DFT results

Within transition-state theory on r2SCAN+rVV10, the reaction As-As + HCl → As-Cl + H-As of one molecule with one As-As bond in amorphous-phase As$_{2}$Se$_{3}$ (at one 2.48 Å bond picked as typical, with the attacked As bonded to 2 Se and 1 As, and the leaving As to 2 Se and 1 As at angles of 97° and 102° to the bond) (remark: not checked against measurements; a learned potential made the glass; the attacked bond doesn't fully break; no tunnelling or back reaction) is found to have a log10 of the prefactor in s⁻¹ (including the zero-point term, 25 °C) of 14.4, a log10 of the rate constant in s⁻¹ (once the molecule is beside the bond, 400 °C) of 3.7, a log10 of the rate per bond in s⁻¹ (in equilibrium with the gas at 1 bar, 400 °C) of -2.2, a log10 of the prefactor in s⁻¹ (including the zero-point term, 400 °C) of 13.7, a log10 of the rate constant in s⁻¹ (once the molecule is beside the bond, 900 °C) of 7.8 and a log10 of the rate per bond in s⁻¹ (in equilibrium with the gas at 1 bar, 900 °C) of 1.5.
The ligand transfer O* + COCl2 → O-COCl* + Cl*, which hands Cl to a top Al atom (originally bonded to 3 O) on pristine amorphous Al$_{2}$O$_{3}$ surface (1.11 nm² cell) was studied in r2SCAN+rVV10 (remark: one patch of a glass that a learned potential made; the ligand ends on another atom), where its zero-point correction to the reaction energy (from the separated reactants to the product) equals 0.08 eV.